First-principles data

Task: estimate the HSE06 hybrid DFT result for Ba4Mg4AsP3O2 [Amm2, No. 38].
Answer: mean bond length at the P site for 8-fold coordination 3.020 angstrom

Q: What does r2SCAN meta-GGA give for Hf2Cu2SnSiAsP [I2_12_12_1, No. 24]?
A: The mean bond length at the P site for 8-fold coordination is 2.608 angstrom.